- VMnP$_{2}$ [Pmc2$_{1}$]: r2SCAN meta-GGA Mn quadrupolar coupling magnitude 23.8 MHz, position of the highest-frequency peak in the manganese NQR spectrum 6.83 MHz
- ScRu$_{2}$Si [Cmcm]: r2SCAN meta-GGA second-order elastic constant C$_{44}$ 85.2 GPa, second-order elastic constant C$_{55}$ 102 GPa, second-order elastic constant C$_{66}$ 109 GPa
- V$_{5}$Ru [Cmmm]: r2SCAN meta-GGA density ρ 7.49 g cm⁻³
- Ca$_{3}$Pd$_{4}$Sn$_{4}$ [Immm]: r2SCAN meta-GGA ρλ product along the least favorable axis 33.8 ×10⁻¹⁶ Ω m²
- Rh2PtZn3 [P4/mmm]: r2SCAN meta-GGA calculated band gap including spin-orbit coupling 0.00 eV
- Tl$_{2}$Ta$_{2}$O$_{7}$ [Fd$\bar{3}$m]: r2SCAN meta-GGA avg. Bader vol. (Tl) 19.9 Å³, avg. Bader vol. (Ta) 9.0 Å³, avg. Bader vol. (O) 13.1 Å³
- TaW [P2$_{1}$/m]: r2SCAN meta-GGA Ta-5d N(E$_{F}$) per eV per Ta atom 0.78, W-5d N(E$_{F}$) per eV per W atom 0.53
- Cu$_{2}$FeGeS$_{4}$ [Pmn2$_{1}$]: r2SCAN meta-GGA minimum germanium–sulfur bond distance d$_{min}$ 2.25 Å, minimum copper–sulfur bond distance d$_{min}$ 2.28 Å, minimum iron–sulfur bond distance d$_{min}$ 2.30 Å
- Ca$_{2}$Au$_{6}$Ga [P$\bar{3}$m1]: r2SCAN meta-GGA mean net atomic charge of Ca from Bader analysis 1.48 e, mean net atomic charge of Au from Bader analysis -0.59 e, mean net atomic charge of Ga from Bader analysis 0.60 e
- K$_{4}$P$_{2}$S$_{6}$ [P2$_{1}$/c]: HSE06 hybrid DFT calculated direct band gap 4.14 eV, calculated band gap including spin-orbit coupling 4.11 eV
- PbCdF$_{6}$ [P$\bar{3}$1c]: r2SCAN meta-GGA E_above_hull 0.0 meV/atom, cohesive energy per atom 3.39 eV/atom, density ρ 5.81 g cm⁻³, formation energy with SOC -2.204 eV/atom
- Mo$_{3}$Al$_{2}$GeSi$_{3}$ [C2]: r2SCAN meta-GGA second-order elastic constant C$_{46}$ -3.9 GPa
- ZrMo$_{3}$ [P4/mmm]: r2SCAN meta-GGA plasma energy ħω_p 7.36 eV, root-mean-square Fermi velocity 7.01 ×10⁵ m/s, ρλ 6.95 ×10⁻¹⁶ Ω m², smallest principal plasma frequency 6.98 eV, plasma frequency along the direction where it is highest 7.54 eV, electrical resistivity times electron mean free path (ρ·λ) for transport along the best axis 6.54 ×10⁻¹⁶ Ω m²
- C6H4B2Cl6N2Se [C2/c]: r²SCAN+rVV10 n(N 2p) per atom summed over filled states 3.5, nitrogen 2p band centre (filled states only, valence band top at zero) -5.62 eV, n(Se 4p) per atom summed over filled states 3.0, selenium 4p band centre (filled states only, valence band top at zero) -3.71 eV, n(Cl 3p) per atom summed over filled states 5.3, chlorine 3p band centre (filled states only, valence band top at zero) -1.88 eV
- FrAg$_{3}$F$_{6}$ [P1]: HSE06 hybrid DFT calculated direct band gap 2.23 eV, calculated band gap including spin-orbit coupling 2.19 eV
- La$_{2}$MgNi$_{3}$Ge$_{4}$ [P$\bar{4}$m2]: r2SCAN meta-GGA electronic DOS at the Fermi energy 0.45 per eV per atom